NbMnRuIr (F-43m), neutral Ir-on-Mn antisite defect, supercell size: 32 atoms, reference: pure elements; PBEsol; formation energy: 0.65 eV
La3Bi2Te (Immm), neutral Bi-on-Te antisite, 30-atom cell, from the pure elements; PBEsol; formation energy: 1.13 eV
La2PTe (R3m), neutral Te-on-P antisite defect, supercell size: 28 atoms, reference: pure elements; TM (remark: doubtful: it includes the strain energy of another functional's geometry); formation energy: 0.05 eV
ferric arsenate (P-1), neutral O-site vacancy (site 2 of 4), supercell size: 36 atoms, reference: pure elements; HSE06; formation energy: 2.63 eV
La2Ir4GeSi3 (P-4m2), neutral Si-site vacancy (5-fold site), supercell size: 30 atoms, reference: pure elements; HSE06 (remark: doubtful: it includes the strain energy of another functional's geometry); formation energy: 3.92 eV
YFe2O4 (C2/m), neutral Fe self-interstitial, supercell size: 28 atoms, reference: pure elements; HSE06 (remark: doubtful: it includes the strain energy of another functional's geometry); formation energy: 1.92 eV
Zn8S3Te5 (Pm), neutral Zn-site vacancy (site 7 of 8), supercell size: 32 atoms, reference: pure elements; PBEsol; formation energy: 2.10 eV
molybdenum mononitride (Pm-3m), neutral N-site vacancy, supercell of 24 atoms, under molybdenum-rich conditions; HSE06 (remark: doubtful: it includes the strain energy of another functional's geometry); formation energy: 1.94 eV
V4C3 (Cmmm), neutral H interstitial defect, supercell of 28 atoms, under carbon-rich conditions; TM (remark: doubtful: it includes the strain energy of another functional's geometry); formation energy: -0.56 eV
Zr2Ta3WC6 (P-3m1), neutral Zr-site vacancy, supercell size: 36 atoms, reference: pure elements; PBEsol; formation energy: 6.38 eV
RhPd4 (R-3m), neutral Pd-site vacancy (next to 12 Pd), supercell of 35 atoms, under palladium-rich conditions; PBEsol; formation energy: 1.45 eV
Bi2O2ClBr, neutral Br-on-Cl antisite defect in a sheet, in-plane strain εxx = εyy = -2%, 24 atoms per cell, elemental reference states; SevenNet-0 (machine-learned potential); formation energy: 0.33 eV
CaY2HfAs4 (P2/m), neutral Y-site vacancy (site 1 of 2), supercell size: 32 atoms, reference: pure elements; HSE06 (remark: doubtful: it includes the strain energy of another functional's geometry); formation energy: 6.24 eV
LiBa5Nb4O15 (R-3m), neutral Nb self-interstitial, supercell size: 25 atoms, reference: pure elements; r2SCAN; formation energy: 3.56 eV
In2GaAl3Sb6 (P1), neutral Sb-site vacancy (site 1 of 3), supercell size: 36 atoms, reference: pure elements; HSE06 (remark: doubtful: it includes the strain energy of another functional's geometry); formation energy: 3.36 eV
Ta2CrFe3 (R-3m), neutral Cr vacancy, 24-atom cell, from the pure elements; HSE06 (remark: doubtful: it includes the strain energy of another functional's geometry); formation energy: 1.56 eV
Rb4Zn2PbSn (Amm2), neutral Rb-site vacancy (site 1 of 2), supercell size: 32 atoms, reference: pure elements; r2SCAN; formation energy: 1.07 eV
Nb3MoRu2 (P4/mmm), neutral Ru-on-Nb antisite defect (14-fold site), supercell size: 24 atoms, reference: pure elements; PET-OMat-S (machine-learned potential); formation energy: 1.01 eV
TaMo3SSe7 (P3m1), neutral Mo-site vacancy (site 2 of 3), supercell size: 36 atoms, reference: pure elements; r2SCAN+D3(BJ); formation energy: 5.79 eV
NaIn2GaF6 (Fm-3m), neutral In-on-Ga antisite defect, supercell size: 40 atoms, reference: pure elements; HSE06 (remark: doubtful: it includes the strain energy of another functional's geometry); formation energy: 1.05 eV
Mo4AlGeC2 (P-6m2), neutral Mo-site vacancy (site 1 of 2), supercell size: 32 atoms, reference: pure elements; PET-OMAD-S (machine-learned potential); formation energy: 0.96 eV
VW2GeSi5 (I4mm), neutral Ge-on-Si antisite defect (site 3 of 5), supercell size: 36 atoms, reference: pure elements; MACE-MPA-0 (machine-learned potential); formation energy: 0.81 eV
Ta2Ru3In (P4/mmm), neutral In vacancy, 24-atom cell, from the pure elements; r2SCAN; formation energy: 1.16 eV
Ba3Hf2ZrO9 (P-3m1), neutral Ba vacancy (site 2 of 2), 45-atom cell, from the pure elements; r2SCAN+D3(BJ)-ATM; formation energy: 9.76 eV